Simulation summary

BaHSeBr (P6_3mc, no. 186) by HSE06 hybrid DFT => lowest optical phonon at the zone centre (negative if imaginary) 33.31 cm⁻¹
VPt2Se6 (P-3m1, no. 164), on the lattice of VPt2S6 by TM => net magnetic moment 0.14 μB per atom